First-principles data

With r²SCAN, we obtain for IrPt7Ge2Si6 (Pm) a density of states N(E) averaged over approximately E_F ± 0.4 eV of 0.230 states/eV per atom.
With r²SCAN, we obtain for RbTe2Se6 (R-3m, #166) (at 3 GPa) a ΔV/V_0 of -9.646 %.
Calculations on WReSe4 (P-6m2) with LDA (remark: doubtful: it includes the strain energy of another functional's geometry) yield a heat of formation of -0.3 eV per atom.
With r²SCAN, we obtain for BeLa2Sb2S (P-6m2, #187) a D_calc of 4.465 g/cm^3, a ⟨d_NN⟩ of 2.708 angstrom, an a of 4.545 angstrom, a unit-cell edge length c of 11.69 angstrom and a S-site bond length averaged over the 6 nearest neighbours of 3.239 angstrom.
Calculations on AgNiAu2 (Pmm2, #25) (at 16 GPa) with r²SCAN yield a volume per atom of 15 Å3/atom.
Calculations on Sr2OCl2 (Cmmm) (at 3 GPa) with r²SCAN yield a conduction-band effective mass of 0.62 m0.
With HSE06, we obtain for a sheet of MoS2 (+3% uniaxial strain along a shortest lattice vector, other dimensions held) a computed energy gap of 1.8 eV.
With GGA-PBE, we obtain for Al2AsSb (Cm, #8) (Cm order with 44% unlike pairs) a total energy with respect to the Cm configuration with 61% unlike-atom pairs of 8.852 meV/atom.